DFT results

AuAlS2 [R-3m, No. 166], 600 K; r²SCAN; phonon thermal conductivity in the a direction inside one 100 nm grain 4.9 W/mK; κL along b in a single 100 nm grain 4.9 W/mK; intragrain lattice thermal conductivity along c for a grain size of 100 nm 5.3 W/mK
Ba5CaTe6 [C2/m, No. 12], 600 K; r2SCAN+rVV10; phonon thermal conductivity in the a direction inside one 100 nm grain 1.4 W/mK; κL along b in a single 100 nm grain 1.3 W/mK; intragrain lattice thermal conductivity along c for a grain size of 100 nm 1.4 W/mK